Simulation summary

Within DD-PBE0 on HSE06 geometries, the Oᵢ–W(Hf) complex in ordered Hf₀.₅Zr₀.₅O₂ [Pc] (polar orthorhombic phase, Hf and Zr in alternate (001) planes, charge -1, spin 1/2, about C1 symmetry, nucleus: Hf with 7 O at 2.07 to 2.26 Å, 3.6 Å from the atom with the most spin) (remark: hardly checked against measurements for such a metal; the isotropic part lacks core polarization) is found to have a Hf-177 isotropic HFCC of 9.74 MHz and a dipolar ¹⁷⁷Hf hyperfine coupling constant T (A∥ = a_iso + 2T) of 0.60 MHz.
Within r2SCAN on HSE06 geometries, the Y(Hf)–S(O) complex in monoclinic HfO₂ (charge 0, spin 1/2, on the O site with 3 Hf at a mean 2.08 Å, about C1 symmetry, nucleus: Hf with 6 O at 2.05 to 2.24 Å and 1 S at 2.44 Å, 2.44 Å from the atom with the most spin) (remark: this charge is never the stable one; the isotropic part lacks core polarization) is found to have a Hf-177 isotropic HFCC of 7.61 MHz and a dipolar ¹⁷⁷Hf hyperfine coupling constant T (A∥ = a_iso + 2T) of 2.86 MHz.